DFT results

| Compound | Symmetry | System | Functional | Result |
|---|---|---|---|---|
| TaLi$_2$O$_3$ (101) surface | Immm, no. 71 | outermost layer LiO, subsurface O | r²SCAN | electron work function 2.25 eV |
| InMg$_2$SbN$_4$ (110) surface | Pmn2$_1$, no. 31 | outermost layer InN, subsurface MgN, from the bulk band edges | r²SCAN | VBM depth below vacuum 5.19 eV |